First-principles data

* ScTaO4 [Pc], at 12 GPa: PBE0 calculated band gap E_g 5.81 eV
* W₃NbSSe₇ [P3m1], uniaxial [11̄00] strain of -1%: PBE+D3(BJ) calculated band gap E_g 0.00 eV
* CdZnTe2 [P3m1], at 1.5 GPa: revPBE+U calculated band gap E_g 0.90 eV
* ordered Sc₀.₄In₀.₂Al₀.₄N [I4/mmm], uniaxial [001] strain of -1%: DFT-PBEsol calculated band gap E_g 0.71 eV
* ordered Hf₀.₆Zr₀.₄N [R3̄m], +2% equibiaxial strain in (0001), other strain components zero: DFT-PBE calculated band gap E_g 0.00 eV
* Ag4SrCS [P-6m2]: DFT-PBEsol calculated band gap E_g 0.00 eV
* WGeSi [Pm], +2% biaxial strain in the (001) plane: DFT-PBEsol calculated band gap E_g 0.00 eV
* TiHf₂S₃Se₃, nanosheet, biaxially strained in plane by +3%: DFT-PBE calculated band gap E_g 0.60 eV
* PbSrSiGeO₆ [Pmmm], -1.5% biaxial strain parallel to (001): LAK calculated band gap E_g 1.66 eV
* MgSnO2 [P4mm]: HSE06@PBE calculated band gap E_g 1.91 eV
* Sb₂Se₂Te [R3m], +2% biaxial strain parallel to (0001): GW (G0W0@PBE) (remark: doubtful: the step to a band edge, which was taken from another method's bands, may not hold here) calculated band gap E_g 0.15 eV
* h-BN: DFT (LDA) calculated band gap E_g 3.36 eV [experimental value: band gap 5.8 eV (hexagonal (h-BN), reflection)]
* Al₃PAs₂ [P3m1]: DFT-PBE calculated band gap E_g 1.42 eV
* ordered In₀.₆₂₅Al₀.₃₇₅N [C2/m], +1% equibiaxial strain in (010), other strain components zero: HSE06@PBE calculated band gap E_g 1.99 eV
* Pd₄Y₃ [R3̄], uniaxial [0001] strain of +3%: DFT-PBEsol calculated band gap E_g 0.00 eV
* ordered Ta₀.₅Nb₀.₅N [P6̄m2]: WC calculated band gap E_g 0.00 eV
* 2H-WSe2 [P63/mmc], -2.25% biaxial strain in the (0001) plane, other dimensions held: HSE06@PBE calculated band gap E_g 1.25 eV [experimental value: WSe2 (P63/mmc): band gap 1.2 eV (n-type)]
* cubic TiSrO₃ [Pm3̄m], uniaxial [111] strain of +1.5%: DFT (LDA) calculated band gap E_g 1.80 eV [experimental value: unstrained TiSrO3 (Pm-3m): band gap 3.2 eV (bulk)]
* double perovskite OsLiBa₂O₆: DFT-PBE calculated band gap E_g 0.00 eV
* WTe₂, nanosheet, biaxially strained in plane by +1.5%: HSE06@PBE (remark: doubtful: the step to a band edge, which was taken from another method's bands, may not hold here) calculated band gap E_g 1.43 eV
* ordered Na₃OBr₀.₅I₀.₅ [P4/mmm]: DFT-HSE06 calculated band gap E_g 3.22 eV
* InScSi₂O₇ [C2]: DFT-HSE06 calculated band gap E_g 5.48 eV
* LuCuNI [P3m1]: DFT-HSE06 calculated band gap E_g 2.32 eV
* In6Sn [C2/m], +1.5% biaxial strain in the (001) plane: DFT-PBEsol calculated band gap E_g 0.00 eV